Computed values

## thermal ALD of TiSi2 on Si-terminated C54-TiSi2(111) from Ti(N(CH3)2)4, then SiHCl3, then H2, doses: 10 Pa for 2 s then 100 Pa for 10 s then 100 Pa for 10 s, with 5 s purges
a mean-field microkinetic model on r2SCAN+rVV10//rev-vdW-DF2 (worse than guessing on published processes) results
remark: this model missed its lab check; growth from the precursor alone may be false; the model has no sink for the precursor's carbon, so any that stays limits growth; saturation is unsure, as dense layers rebuild the surface; etching, with solid SiC favoured; that may be false, as this functional puts deposition too far uphill; the amount may depend on the film's assumed reach; the precursor alone deposits more if its residues can form a compound
net Si atom uptake per ALD cycle at 400 °C: -10 atoms/nm²
net Ti atom uptake per ALD cycle at 400 °C: -5.0 atoms/nm²

## single gas-phase pair of neutral In and I atoms, μ < 0 if I is δ−, lowest-energy electronic solution found
scalar-relativistic r2SCAN results
net electric dipole at a pair distance of 1.4 Å: 2.57 D
net electric dipole at a pair distance of 1.5 Å: 2.54 D
net electric dipole at a pair distance of 1.6 Å: 2.47 D
net electric dipole at a pair distance of 1.8 Å: 2.10 D
net electric dipole at a pair distance of 2 Å: 1.38 D
net electric dipole at a pair distance of 2.2 Å: 0.36 D

## beta-Si3N4 in #176, carbon substitutional on silicon, charge -1, spin 1/2, about C1 symmetry, nucleus: Si with 4 N at 1.72 to 1.74 Å, 2.52 Å from the atom with the most spin
DFT-HSE06 results
remark: this charge is never the stable one
Voronoi spin population of the atom: 0.034 electrons
site-projected net spin of s character (PAW sphere): 0.007 electrons
l = 1 component of the spin population in the atom's PAW sphere: 0.009 electrons
d-orbital spin population in the atom's PAW sphere: 0.007 electrons

## amorphous InGaZnO4, Ga atom (bonded to 4 O; 2.98 Å from the defect) at an O vacancy (charge +2; the missing O was bonded to 1 In, 1 Ga and 1 Zn; nearest metals Ga at 2.1 Å, Zn at 2.1 Å, In at 2.5 Å, Ga at 3.0 Å and Zn at 3.4 Å)
DFT-r2SCAN results
remark: such values missed their lab check; a learned potential made the glass
gallium-71 quadrupolar coupling C_Q: -17.2 MHz
asymmetry ηQ of the quadrupole coupling tensor: 0.89

## hexagonal C1 W1 in #187, cobalt substitutional on tungsten
PBEsol on r2SCAN geometries results
remark: not checked against measurements
dissolution energy of Co with elemental bulk Co and W as reference states: 2.69 eV

## a-HfO2 slab with 6.7 surface OH per nm², reaction O-[C6H11]* + Ru(EtCp)2 → O-Ru(EtCp)* + [C6H11]EtCp (Ru(EtCp)2 = bis(ethylcyclopentadienyl)ruthenium) at a full inhibitor layer of 3-hexyne (bound by hexyne + H* → C6H11*; 2.5 per nm²), less one molecule per cell,, 1.19 nm² of surface per supercell
rev-vdW-DF2//r2SCAN+rVV10 results
remark: not checked against measurements; one patch of a glass that a learned potential made
TS energy relative to separated reactants: 2.43 eV
reaction energy from the separated reactants to the adsorbed products: 1.52 eV
energy of the separated products relative to the separated reactants: 2.49 eV

## I⁺ fragment ion production via e⁻ + SnH3I → SnH3 + I⁺ + 2e⁻ in the gas phase
B2GP-PLYP-D3(BJ)//ωB97X-D3(BJ) results
remark: not checked against measurements
thermodynamic threshold (T = 0 K): 13.07 eV

## C2H3N3 binding to [Pd(H2O)4]²⁺ in water (giving [Pd(C2H3N3)(H2O)3]²⁺ + H2O), ligand, in any protonation state: 1,2,4-triazole
ωB97M-V/SMD//B3LYP-D4 with no outer waters results
remark: this method missed its lab check; the method's mean absolute error on like measurements is 8.1 log units
log10 K_assoc at T = 25 °C: 9.9
ΔG° of reaction at 25 °C: -56.6 kJ mol⁻¹

## gaseous SiH2(NEt2)2
PBE0-D3(BJ) results
interatomic distance between the central silicon atom and the hydrogen atom of the ligand: 1.490 angstrom
interatomic distance between the central silicon atom and the nitrogen atom of the ligand: 1.713 angstrom
q_IAO of the central Si: 1.03 e
q_Bader(Si), central atom: 2.95 e

## monoclinic HfO2(010) between W(110) electrodes, W atom (bonded to 1 O at 2.38 Å, 10 W at 2.67 to 3.18 Å and 1 Hf at 3.23 Å; in the electrode's outer plane) in a stack
DFT-r2SCAN results
remark: one small model of the interface
tungsten net charge from Bader partitioning of the ground-state density: -0.09 e

## complexation equilibrium [Pb(H2O)6]²⁺ + C4H4O6²⁻ ⇌ [Pb(C4H4O6)(H2O)2] + 4 H2O in water, ligand, in any protonation state: L-tartrate
ωB97M-V/SMD//B3LYP-D4 with 12 explicit outer waters results
remark: this method missed its lab check; the method's mean absolute error on like measurements is 1.8 log units
log10 K_assoc at T = 25 °C: 4.4
ΔG° of reaction at 25 °C: -25.4 kJ mol⁻¹

## CH4 adsorption on chlorinated rutile-phase TiO2(110) (2.6 Cl_t and 2.6 Cl_br per nm²), molecular adsorption, coverage 0.87 nm⁻²
r2SCAN+rVV10 results
remark: not checked against measurements; depends on the slab's thickness
E_slab+ads − E_slab − E_ads,free: -0.32 eV